First-principles data

HSE06 ΔSCF on r2SCAN+rVV10 geometries gives an F atom (bonded to Al of the surface) of reacted hexafluoroacetylacetone (enol) (split into C5H2F5O2 (on Al and N) and F (on Al)) on clean AlN(10-10) surface (adsorbed at a surface density of 1.08 × 10¹⁴ per cm²) (remark: not checked against measurements; other products may be lower) a core-level F 1s binding-energy shift (relative to F bonded to C in gaseous Hhfac, F-C 1.35 Å) of -5.93 eV. r2SCAN ΔSCF on r2SCAN+rVV10 geometries gives an F atom (bonded to S; 2.4 Å above the adsorbate-free surface's top heavy atom; one of 2 alike) of intact adsorbed SF4 on hydroxylated monoclinic HfO2(-111), with 2.3 terminal OH and 2.3 bridging OH per nm² (coverage 0.76 per nm²) (remark: not checked against measurements; partly dissociated, with a bond stretched by over 18%; at best metastable, as a reacted form is lower) a core-level F 1s binding-energy shift relative to F bonded to S in gaseous SF4, a mean over 2 such atoms of -1.02 eV, an initial-state F 1s core-level shift vs. F bonded to S in gas-phase SF4, averaged over 2 such atoms of 0.46 eV and a ΔBE_final(F 1s) vs. F bonded to S in gas-phase SF4, averaged over 2 atoms of this kind of -1.48 eV.